| compound | symmetry | case | method | magnetization M [μB per atom] |
|---|---|---|---|---|
| vanadium(III) fluoride (VF₃) | Pnma, No. 62 | (001)-oriented surface, 7.8 Å film | r²SCAN | 0.50 |